Simulation summary

crystal, space group, case, functional, remark, conduction band minimum below the vacuum level [eV]
Ga6Te4SeS, -, two-dimensional (2D) nanosheet, HISS, doubtful, 3.44
monoclinic Sr3In2As4, "C2/m, No. 12", "(010) surface, film thickness 8.7 Å", DFT-HSE06, -, 2.93
monoclinic Pb2HgS3, "C2/m, No. 12", "(100) surface, film thickness 12.0 Å", HISS+SOC, -, 3.47
monoclinic MgCuInTe3, "Cm, No. 8", "(010) surface, film thickness 6.6 Å", DFT (LDA), -, 4.25
Si2CGe, Fmm2, "(110) surface, 13.0 Å film", BEEF-vdW, -, 4.63
trigonal InGaAlAs3, "P3m1, No. 156", "(11-20) surface, film thickness 4.1 Å", SCAN, -, 3.59
monoclinic La6PAs5, "C2/m, No. 12", "(010) surface, film thickness 12.9 Å", GAM, -, 3.26
monoclinic Ga2NP, "Cm, No. 8", "(010) surface, film thickness 7.0 Å", DFT-PBEsol, -, 4.25
AlB2PAs2, Imm2, "(100) surface, 7.0 Å film", DFT-r2SCAN, -, 4.83
trigonal In2Ga2AsSb3, "P3m1, No. 156", "(11-20) surface, film thickness 6.6 Å", DFT-PBEsol, -, 4.43
orthorhombic Gd2ZrO5, "Cmcm, No. 63", "(001) surface, film thickness 10.9 Å", DFT-PBEsol, -, 1.29
orthorhombic silver indium diselenide, "Pna21, No. 33", "(100) surface, film thickness 3.7 Å", rMS-RPBEl, -, 3.44
Ag2Se, Pnma, "(100) surface, 10.5 Å film", DFT-PBEsol, "doubtful: the cells may differ in a second way, such as a distortion that only some of them made, so their differences needn't come from the stated change", 4.84
monoclinic copper(II) hexafluorozirconate, "C2/m, No. 12", "(001) surface, film thickness 4.1 Å", DFT-r2SCAN, -, 7.40
orthorhombic Ca2SnTe3, "Immm, No. 71", "(010) surface, film thickness 9.5 Å", DFT (LDA), -, 3.79
monoclinic K2Cd3SnP4, "Cm, No. 8", "(010) surface, film thickness 8.6 Å", optB88-vdW, -, 3.80